Calculated properties

As measured, CdTe (F-43m) at ambient pressure has a shear modulus of 14.2 GPa and a Young's modulus of 38.4 GPa. As measured, CdTe (zinc blende, F-43m) at ambient pressure has a C12 of 36.5 GPa. As measured, CdTe (zincblende, F-43m) at ambient pressure has a hole mass of 0.66 m_e (77 K) and a C11 of 53.51 GPa (298 K). PBEsol gives CdTe (at 4.5 GPa) a m_h* (harmonic average over directions) of 0.161 mₑ, a Hill-averaged shear modulus G_H of 11.90 GPa, a Hill-averaged Young's modulus of 33.55 GPa, an elastic stiffness c11 of 71.08 GPa and an elastic stiffness c12 of 57.85 GPa.